(110)-oriented Si slab with one Si-H bond per top atom, to which 3.2 HF per nm² is then added, recoil ejection of H from the surface, kick along the outward normal to the H atom, which has 1 H-Si bond to the surface and lies 0.03 Å below the highest atom, 1.25 nm² cell at 0 K by r2SCAN molecular dynamics (remark: this method missed its lab check on differences between elements' cohesive energies; from the kinematics of one elastic head-on hit from behind, so not a sputtering threshold) => min. He ion impact energy for threshold recoil 6.62 eV, min. Ne ion impact energy for threshold recoil 23.5 eV, min. Ar ion impact energy for threshold recoil 44.3 eV, min. Kr ion impact energy for threshold recoil 90.6 eV, min. Xe ion impact energy for threshold recoil 141 eV, electron beam energy at the knock-on threshold 1.95 keV
aminated monoclinic HfO2(001), with 3.8 bridging NH2 and 3.8 bridging OH per nm², then modified (added HCl: 0.9 per nm²), recoil ejection of Cl from the surface, kick along the outward normal to the Cl atom, which has 1 Cl-Hf bond to the surface and lies 0.25 Å below the highest atom, 1.06 nm² cell at 0 K by r2SCAN molecular dynamics (remark: not checked against measurements; it probably comes clear as an ion, and the cost of making it neutral is counted; from the kinematics of one elastic head-on hit from behind, so not a sputtering threshold) => min. He ion impact energy for threshold recoil 16.6 eV, min. Ne ion impact energy for threshold recoil 6.54 eV, min. Ar ion impact energy for threshold recoil 6.07 eV, min. Kr ion impact energy for threshold recoil 7.24 eV, min. Xe ion impact energy for threshold recoil 9.03 eV, electron beam energy at the knock-on threshold 89.8 keV